Simulation summary

crystal	symmetry	case	theory	remark	result
non-crystalline In–Ga–Zn oxide with [In]:[Ga]:[Zn] = 4:2:3	-	O atom (neighbours In at 2.10 Å (which has 5 O), Zn at 2.13 Å (4 O), In at 2.13 Å (6 O), In at 2.17 Å (5 O)), undefected host, quenched structure no. 3, broadening width 1 eV, energies corrected to reproduce the experimental peak in ZnO	r2SCAN with half a core hole	not checked against measurements; a learned potential made the glass	maximum cross-section σ_max of the 1st of 3 O K-edge absorption peaks 1.00 Mb; cross section at the 2nd of 3 maxima in the O K-edge NEXAFS 1.02 Mb; O K-edge XANES intensity at the top of peak 3 of 3 (as a cross section) 0.55 Mb
otherwise clean Si(001)-2×1 with rebonded SB steps	-	reaction H* + H* → H2(g) (recombinative desorption) at the two atoms of the upper terrace's last dimer (Si-H and Si-H), 4.73 nm² cell	transition-state theory on HSE06-D3(BJ)//r2SCAN+rVV10	r2SCAN+rVV10 missed its lab check on barriers; the steps were kept buckled, though a level form with spins is lower in some methods	decadic logarithm of the kinetic constant for passing over the barrier, k in s⁻¹, at 400 °C -3.9; decadic logarithm of the kinetic constant for passing over the barrier, k in s⁻¹, at 600 °C 0.1; decadic logarithm of the kinetic constant for passing over the barrier, k in s⁻¹, at 800 °C 2.7; decadic logarithm of the kinetic constant for passing over the barrier, k in s⁻¹, at 1000 °C 4.4
monoclinic ZrO2	P21/c	N on O's site next to a vacancy of O, in its lowest form at each charge	DD-r2SCAN	the supercell may bias an open shell's anisotropy; not checked against measurements	slope of the defect formation energy versus biaxial strain in the (001) plane (tensile positive) for charge state 0 5 meV/%; formation energy change per unit tensile strain under [100] uniaxial stress, defect charge 0 -16 meV/%
gas-phase reaction HfF4(PMe3) → HfF4 + PMe3	-	-	CCSD(T)//PBE0-D3(BJ)	not checked against measurements	bond dissociation enthalpy at 298 K 83.3 kJ mol⁻¹
reaction of Si(NH2)3-NHSiH3 (SiN cluster model) with liquid water to break the Si-N bond	-	in neat water with 3 additional explicit waters, associative route	r2SCAN-D4/SMD//B3LYP-D4	this method missed its lab check	Gibbs free energy change at 25 °C on going from the separated reactants to transition state 4 (breaking of the Si-N bond) 14.1 kJ mol⁻¹; Gibbs free energy of the product complex relative to the separated reactants at 25 °C -55.0 kJ mol⁻¹
non-crystalline In–Ga–Zn oxide with [In]:[Ga]:[Zn] = 1:3:6	-	Ga atom (neighbours O at 1.85, 1.88 and 1.92 Å; H at 1.56 Å; nearest metal Zn at 2.88 Å; 1.56 Å from the defect) at interstitial H (charge -1; as H on metal; nearest metals Ga at 1.6 Å, Zn at 2.1 Å, In at 2.7 Å, Zn at 3.2 Å and Ga at 3.3 Å)	HSE06 on r2SCAN geometries	such values missed their lab check; a learned potential made the glass; usually not the lowest form at this charge; includes a lasting rearrangement of the glass	⁷¹Ga quadrupolar coupling constant C_Q -23.8 MHz; asymmetry parameter η of the electric field gradient tensor 0.25
CdS	F-43m, cubic	four-layer hexagonal inclusion on (111), both boundaries taken together, periodic images 54 Å apart	HSE06 on r2SCAN geometries	not checked against measurements; a shift away from the gap comes only from the repetition	calculated decrease in band gap 0.008 eV; ΔEv relative to the perfect crystal 0.021 eV; conduction-band-edge shift with respect to the defect-free crystal, ΔE_CBM 0.014 eV
stack of monoclinic HfO2(010) between Mo(110) electrodes	-	the stack's interface 1	LAK	one small model of the interface; the same calculation in HSE06 failed its lab check on electron barriers	ΦB,p at the metal/oxide interface 3.54 eV
TiAl	P4/mmm, tetragonal	freestanding 0.42 nm (110) film, indices of the four-atom cell, 3 atomic layers, both faces Al-terminated, 300 K, current along [1-10], by projection on atomic spheres	r2SCAN meta-GGA	-	ballistic conductance projected onto layer 1 from the top (Al), normalised to the total 8.5 %; ballistic conductance projected onto layer 2 from the top (Ti), normalised to the total 82.9 %
Os	P63/mmc	free-standing 2.12 nm diameter [2-1-10] nanowire, 69 atoms per repeat	PBEsol on rescaled r2SCAN geometries	this method missed its lab check on elements' work functions	electron work function 5.22 eV
bare Ru(0001) surface	-	reaction Ru(dmpd)2 → C14H21Ru* + H* (by C-H scission; Ru(dmpd)2 = bis(2,4-dimethylpentadienyl)ruthenium) at a full inhibitor layer of (dimethylamino)trimethylsilane (bound by SiMe3(NMe2) → SiC5H14N* + ½ H2; 1.9 per nm²), at a gas pressure of 10 Pa, in a 1.57 nm² simulation cell	transition-state theory on rev-vdW-DF2//r2SCAN+rVV10	not checked against measurements; an unconfirmed saddle; the inhibitors move aside, over an unknown barrier; with estimated vibrations	Arrhenius activation energy of the reaction from the adsorbed state at 250 °C 0.79 eV; lg(k/s⁻¹) for the reaction starting from the adsorbed state, 250 °C 4.7; log10(k_−1/s⁻¹) for the reverse step at 250 °C 5.8; log10 of the reaction probability at 250 °C -13.9
a-Al2SiO5	-	reaction Si-O + HF → Si-F + H-O of one molecule with one Si-O bond, at a single typical bond 1.64 Å long, where the attacked silicon has 4 Si–O bonds and the leaving oxygen has 1 O–Si and 1 O–Al bonds 129° apart	r2SCAN+rVV10	a learned potential made the glass; the molecule splits at another bond first	calculated supercell band gap at Γ in the product state 4.48 eV
FeSi-type RuSi	-	substitutional Br impurity at the Si site (Br_Si), each chemical potential set to the energy per atom of the pure element	r2SCAN with HSE06 band edges	an unsure finite-size correction; not checked against measurements	formation energy ΔEf with the Fermi level at the center of the bandgap 5.30 eV; energetically most favorable charge state, Fermi level halfway between VBM and CBM 1 e
gaseous tris(dimethylamino)phosphine (P(NMe2)3)	-	C atom (bonded to 3 H and N; one of 6 alike), isolated gas-phase molecule	RPBE ΔSCF on r2SCAN+rVV10 geometries	-	C 1s core-electron binding energy (CEBE) relative to vacuum after calibration to a single measured line 290.92 eV; XPS chemical shift of C 1s vs. C bonded to 4 H in CH4(g) 0.08 eV
gaseous RuF(CO)3	-	name: tricarbonylfluororuthenium	binary-encounter-Bethe (BEB) theory on Hartree-Fock orbitals with an ωB97M-V threshold	not checked against measurements; Hartree-Fock's electronic state may differ from DFT's	rate coefficient for ionization by electron impact (Maxwell–Boltzmann distribution, k_BT_e = 2 eV) 1.6e-16 m³/s; rate coefficient for ionization by electron impact (Maxwell–Boltzmann distribution, k_BT_e = 3 eV) 1.4e-15 m³/s; rate coefficient for ionization by electron impact (Maxwell–Boltzmann distribution, k_BT_e = 5 eV) 1.1e-14 m³/s; rate coefficient for ionization by electron impact (Maxwell–Boltzmann distribution, k_BT_e = 10 eV) 6.7e-14 m³/s
S substituting for Rh at the Σ3 (111)[1-10] symmetric tilt grain boundary in CsCl-type RhAl	-	one solute atom per 0.61 nm²	RPBE	not checked against measurements; the solute relaxes over 1 Å off that site	min E_seg vs. substitutional solute in bulk RhAl (E_seg < 0: segregation favored) -1.55 eV
Zr2Si	I4/mcm, tetragonal	missing Si atom (V_Si)	PBEsol + defect scattering theory	not checked against measurements	direction-averaged residual resistivity per atomic percent in the dilute limit 13.3 μΩ cm per at.%
two-atom system of uncharged Sr and Rh in free space	-	most stable electronic state found, E = 0 for the dissociated atoms	scalar-relativistic MP2	not checked against measurements	interaction energy at a separation of 1 Å 186.1 eV; interaction energy at a separation of 1.1 Å 112.9 eV; interaction energy at a separation of 1.2 Å 68.53 eV; interaction energy at a separation of 1.3 Å 41.01 eV; interaction energy at a separation of 1.4 Å 23.65 eV
Mo-on-Mo(110) thermal ALD with a Mo(C5H5)(allyl)(CO)2 dose ahead of each O2 dose	-	doses: 10 Pa for 2 s then 100 Pa for 10 s, with 5 s purges	a mean-field microkinetic model on RPBE//rev-vdW-DF2 (worse than guessing on published processes)	this model missed its lab check; the precursor already loosens a ligand as it lands; the model has no sink for the precursor's carbon, so any that stays limits growth; saturation is unsure, as dense layers rebuild the surface; no growth of Mo, with solid Mo4O11 favoured; that may be false, as this functional puts deposition too far uphill	net Mo GPC at 100 °C 0.00 atoms/nm²; net Mo GPC at 200 °C 0.00 atoms/nm²
amorphous InGaZnO4	-	Ga atom (bonded to 4 O; to 5 O without the defect; 2.30 Å from the defect) at an O vacancy (charge +2; the missing O was bonded to 1 In, 1 Ga and 1 Zn; nearest metals Ga at 2.3 Å, In at 2.5 Å, Zn at 2.7 Å, Ga at 2.7 Å and Ga at 3.2 Å)	LAK on r2SCAN geometries	such values missed their lab check; a learned potential made the glass	⁷¹Ga quadrupolar coupling constant C_Q 15.7 MHz
4H-SiC	P63mc	B on Si's site next to interstitial H, 4H polytype, charge -1, spin 1/2, on the hexagonal site of Si, about C3v symmetry, nucleus: B with 3 C at 1.66 to 1.67 Å and 1 H at 1.71 Å, part of the defect and with the most spin	r2SCAN on HSE06 geometries	in a test radical the isotropic part was over 25% off the all-electron value	isotropic component of the boron-11 hyperfine interaction 81.2 MHz; ¹¹B anisotropic hyperfine constant b (A∥ = a + 2b) 25.6 MHz
O interstitial in amorphous In-Ga-Zn-O (In:Ga:Zn = 3:2:1)	-	charge 0, as a peroxide ion, with O bonded to In at 2.14 Å, In at 2.14 Å, and O bonded to Zn at 1.96 Å, In at 2.24 Å, Zn at 2.30 Å	r2SCAN meta-GGA	a learned potential made the glass	r(O–O) 1.462 Å; highest harmonic LVM wavenumber of the defect in a rigid host 917 1/cm; mean q_Bader of that O -0.69 e
Mg/Hf co-substituted wurtzite Al0.67Sc0.33N with cation-site fractions of 8.33% Mg and 8.33% Hf	-	zero stress, single Al24Sc16Hf4Mg4N48 SQS, homogeneous polarization switching via the nonpolar h-BN-like phase	HSE06 on r2SCAN+rVV10 geometries	-	calculated Eg (at the transition state) 2.6 eV
reaction in which Cl2 in water oxidizes the indium–arsenic bond of the InAs model cluster In(OH)2(H2O)-AsH2	-	extra explicit H2O: 3, etchant: 1 mol/L, reaction type: multistep oxidation	r2SCAN-D4/SMD//B3LYP-D4	this method missed its lab check; includes the metal's uptake of water; the metal may hold too few waters	free energy of the pre-reaction complex with respect to the isolated reactants at 25 °C 0.2 kJ mol⁻¹; Gibbs energy of the first transition state relative to the separated reactants (In-Cl forms, As-Cl forms and Cl-Cl breaks, 25 °C) -0.3 kJ/mol; Gibbs energy of the intermediate relative to the separated reactants (with the bond whole and a new group other than water on the metal after the oxidant has split, 25 °C) -246.3 kJ/mol; ΔG(TS2, In–As cleavage + 3 H transfers) vs. separated reactants at 25 °C -239.3 kJ mol⁻¹; Gibbs free energy of the product complex relative to the separated reactants at 25 °C -307.3 kJ mol⁻¹